{"formula": "orthorhombic MgO6PdPt2", "sg": "Cmmm, orthorhombic", "xc": "r2SCAN shifted to the HSE06 gap", "refractive index at long wavelengths": 2.70, "electronic permittivity": 7.30, "refractive index at 589 nm": 2.94, "birefringence at long wavelengths": 0.136, "birefringence at 589 nm": 0.288, "onset of direct absorption at 1 per μm [eV]": 2.44}
{"formula": "MgCdTeSe", "sg": "I212121", "xc": "r2SCAN+rVV10 shifted to the HSE06 gap", "refractive index at long wavelengths": 2.38, "electronic permittivity": 5.65, "refractive index at 589 nm": 2.60, "birefringence at long wavelengths": 0.002, "birefringence at 589 nm": 0.005, "onset of direct absorption at 1 per μm [eV]": 2.25}
{"formula": "monoclinic Br8Fe2LiTl", "sg": "C2/m, monoclinic", "xc": "r2SCAN+U+rVV10 shifted to the HSE06 gap", "refractive index at long wavelengths": 1.99, "electronic permittivity": 3.97, "refractive index at 589 nm": 2.14, "birefringence at long wavelengths": 0.058, "birefringence at 589 nm": 0.062, "Abbe number": 6.1}
{"formula": "Na2BaCaBr6", "sg": "R3", "xc": "r2SCAN+rVV10 shifted to the HSE06 gap", "refractive index at long wavelengths": 1.73, "electronic permittivity": 2.98, "refractive index at 589 nm": 1.76, "birefringence at long wavelengths": 0.010, "birefringence at 589 nm": 0.011, "Abbe number": 34}
{"formula": "rhombohedral GaMg2O6Sb", "sg": "R3, rhombohedral", "xc": "r2SCAN shifted to the HSE06 gap", "refractive index at long wavelengths": 1.86, "electronic permittivity": 3.45, "refractive index at 589 nm": 1.89, "birefringence at long wavelengths": 0.011, "birefringence at 589 nm": 0.010, "Abbe number": 41}
{"formula": "triclinic NaS3TcV", "sg": "P-1, triclinic", "xc": "r2SCAN shifted to the HSE06 gap", "refractive index at long wavelengths": 3.85, "electronic permittivity": 14.8, "refractive index at 589 nm": 2.83, "birefringence at long wavelengths": 1.974, "birefringence at 589 nm": 0.200, "onset of direct absorption at 1 per μm [eV]": 0.94}
{"formula": "orthorhombic IOV", "sg": "Pmmn, orthorhombic", "xc": "r2SCAN+U+rVV10 shifted to the HSE06 gap", "refractive index at long wavelengths": 2.33, "electronic permittivity": 5.44, "refractive index at 589 nm": 2.47, "birefringence at long wavelengths": 0.297, "birefringence at 589 nm": 0.226, "onset of direct absorption at 1 per μm [eV]": 1.86}
{"formula": "SnGe3S4", "sg": "Pm", "xc": "r2SCAN+rVV10 shifted to the HSE06 gap", "refractive index at long wavelengths": 3.30, "electronic permittivity": 10.9, "refractive index at 589 nm": 4.05, "birefringence at long wavelengths": 0.114, "birefringence at 589 nm": 0.229, "onset of direct absorption at 1 per μm [eV]": 2.01}
{"formula": "rhombohedral CmAt3", "sg": "R-3, rhombohedral", "xc": "r2SCAN+rVV10 shifted to the HSE06 gap", "refractive index at long wavelengths": 2.19, "electronic permittivity": 4.79, "refractive index at 589 nm": 2.29, "birefringence at long wavelengths": 0.027, "birefringence at 589 nm": 0.038, "Abbe number": 16}
{"formula": "monoclinic CdHO", "sg": "C2/m, monoclinic", "xc": "r2SCAN+rVV10 shifted to the HSE06 gap", "refractive index at long wavelengths": 2.24, "electronic permittivity": 5.03, "refractive index at 589 nm": 2.47, "birefringence at long wavelengths": 0.092, "birefringence at 589 nm": 0.161, "onset of direct absorption at 1 per μm [eV]": 2.84}
{"formula": "Sr(OH)2·H2O", "sg": "Pmc21", "xc": "r2SCAN+rVV10 shifted to the HSE06 gap", "refractive index at long wavelengths": 1.59, "electronic permittivity": 2.53, "refractive index at 589 nm": 1.60, "birefringence at long wavelengths": 0.027, "birefringence at 589 nm": 0.028, "Abbe number": 71}
{"formula": "monoclinic CrMn2O12P3", "sg": "C2/c, monoclinic", "xc": "r2SCAN+U shifted to the HSE06 gap", "refractive index at long wavelengths": 1.88, "electronic permittivity": 3.53, "refractive index at 589 nm": 1.97, "birefringence at long wavelengths": 0.073, "birefringence at 589 nm": 0.077, "onset of direct absorption at 1 per μm [eV]": 2.75}